{"formula": "hafnium oxide", "sg": "Pca2_1", "case": "N–Ti defect pair (N_O–Ti_Hf), charge 0, spin 1/2, on the O site with 3 Hf at a mean 2.10 Å, about C1 symmetry, nucleus: Ti with 1 N at 1.94 Å and 6 O at 2.03 to 2.28 Å, part of the defect, 1.94 Å from the atom with the most spin", "xc": "DD-PBE0 on HSE06 geometries", "remark": "transition-metal guests' couplings missed their lab check; this charge is never the stable one; the electron may be partly the host's own", "isotropic ⁴⁷Ti hyperfine coupling a [MHz]": 4.42, "axial ⁴⁷Ti hyperfine coupling b (A∥ = a + 2b) [MHz]": 0.37}